## clean tungsten (110) surface, Mo(CO)6 adsorbed on a full inhibitor layer of (dimethylamino)trimethylsilane (bound by SiMe3(NMe2) → SiC5H14N* + ½ H2; 2.0 per nm²), less one molecule per cell,, A = 1.48 nm², P = 10 Pa
transition-state theory on r2SCAN+rVV10 results
remark: not checked against measurements; with estimated vibrations
log10 of the equilibrium fractional coverage by the intact molecule at 250 °C, ignoring reactions: -8.4

## amorphous Si3N4 with 4.3 NH2 and 4.3 NH per nm², MoO2Cl2 adsorbed on a full inhibitor layer of benzenethiol (bound by PhSH + NH2* → C6H5S* + NH3; 3.4 per nm²), 1.16 nm² cell, gas at 10 Pa
transition-state theory on optB88-vdW//r2SCAN+rVV10 results
remark: not checked against measurements; one patch of a glass that a learned potential made; the slab has a lower form; with estimated vibrations
log10 of the equilibrium fractional coverage by the intact molecule at 400 °C, ignoring reactions: -8.7

## clean molybdenum (110) surface, dicarbonyl(methylcyclopentadienyl)(nitrosyl)molybdenum adsorbed on a full inhibitor layer of (dimethylamino)trimethylsilane (bound by SiMe3(NMe2) → SiC5H14N* + ½ H2; 2.0 per nm²), A = 1.54 nm², P = 10 Pa
transition-state theory on r2SCAN+rVV10 results
remark: not checked against measurements; it binds more strongly between the inhibitors; with estimated vibrations
log10 of the equilibrium fractional coverage by the intact molecule at 250 °C, ignoring reactions: -9.7

## bare Cu(111), bis(ethylcyclopentadienyl)ruthenium adsorbed on a full inhibitor layer of butylphosphonic acid (bound by BuPO3H2 → PC4H10O3* + ½ H2; 5.4 per nm²), 1.48 nm² cell, gas at 10 Pa
transition-state theory on optB88-vdW//r2SCAN+rVV10 results
remark: not checked against measurements; with estimated vibrations
log10 of the equilibrium fractional coverage by the intact molecule at 250 °C, ignoring reactions: -7.4

## a-HfO₂ (6.7 OH/nm²), tetrakis(tert-butoxo)hafnium adsorbed on a full inhibitor layer of bis(dimethylamino)dimethylsilane (bound by SiMe2(NMe2)2 + H* → SiC4H12N* + C2H7N; 1.7 per nm²), A = 1.19 nm², P = 10 Pa
transition-state theory on ωB97M-V//r2SCAN+rVV10 results
remark: not checked against measurements; crowded by its periodic images; one patch of a glass that a learned potential made; with estimated vibrations
log10 of the equilibrium fractional coverage by the intact molecule at 250 °C, ignoring reactions: -4.7

## a-SiO₂ (4.1 OH/nm²), tricarbonyl(trimethylenemethane)ruthenium adsorbed on a full inhibitor layer of butyl(dimethylamino)dimethylsilane (bound by SiMe2(nBu)(NMe2) + H* → SiC6H15* + C2H7N; 2.1 per nm²), A = 1.45 nm², P = 10 Pa
transition-state theory on optB88-vdW//r2SCAN+rVV10 results
remark: not checked against measurements; one patch of a glass that a learned potential made; the slab has a lower form; with estimated vibrations
log10 of the equilibrium fractional coverage by the intact molecule at 250 °C, ignoring reactions: -8.8

## TiN(111) covered by a complete O layer continuing the N sublattice, with H on one third of the O atoms, MoF6 adsorbed, A = 0.93 nm², P = 10 Pa
transition-state theory on rev-vdW-DF2//r2SCAN+rVV10 results
remark: not checked against measurements; includes a rearrangement of the surface
log10 of the equilibrium fractional coverage by the intact molecule at 250 °C, ignoring reactions: -0.1

## clean ruthenium (0001) surface, (ethylcyclopentadienyl)(pyrrolyl)ruthenium adsorbed on a full inhibitor layer of butanethiol (bound by BuSH → C4H9S* + ½ H2; 5.7 per nm²), A = 1.57 nm², P = 10 Pa
transition-state theory on rev-vdW-DF2//r2SCAN+rVV10 results
remark: not checked against measurements; with estimated vibrations
log10 of the equilibrium fractional coverage by the intact molecule at 250 °C, ignoring reactions: -10.6